Si in Fd-3m, under a constant hydrostatic pressure of 8 GPa, in shear on (111) along [11-2], other stresses relaxed, stress and strain counted from the hydrostatic state by r2SCAN (remark: not checked against measurements) → ideal shear strength (first peak of the true stress) 7.89 GPa, engineering shear strain at the peak stress 28 %
AlN in P63mc, ordered alloy with Ga on 1 of 4 Al sites, wurtzite structure, neutral Al3GaN4 cell of symmetry P3m1, Ga fills whole (0001) planes, in shear on (10-10) along [-12-10], other stresses relaxed by PBEsol (remark: not checked against measurements; earlier instabilities weren't tested) → ideal shear strength (first peak of the true stress) 17.6 GPa, engineering shear strain at the peak stress 23.3 %, change in the ideal shear strength from the pure host's 4.8 %